DFT results

Compound & Case & Theory & Adsorption-induced vacuum level shift ΔE$_{vac}$ (relative to the surface without adsorbate) [eV] \\
\hline
hydroxylated MgO(111), with 13.1 bridging OH per nm² & intact adsorbed ZrCl4, coverage 1.09 per nm² & r2SCAN on r2SCAN+rVV10 geometries & 3.92 \\